Computed values

La-doped rocksalt ZnO with La on 12.5% of cation sites and charge-compensating cation vacancies on 6.25% (zero external stress, random alloy modelled by one Zn39La6O48 SQS) was studied in r2SCAN+rVV10, where its effective coordination number of Zn equals 5.2, its mean bond length of Zn equals 2.099 Å, its effective coordination number of La equals 5.7, its mean bond length of La equals 2.399 Å, its effective coordination number of O equals 4.6 and its mean bond length of O equals 2.114 Å.
Within r2SCAN, H_i at the core of the mixed threading dislocation with b = 1/3⟨11-23⟩ in AlN (#186) (1/3⟨11-23⟩(1-100) slip system, dislocation line along [0001], lowest-energy core configuration found, 1 defect per 10.0 Å of dislocation length) is found to have a distance from H to its nearest atom (in the bulk, charge +1) of 1.01 Å and a Löwdin charge of H (in the bulk, charge +1) of 0.25 e.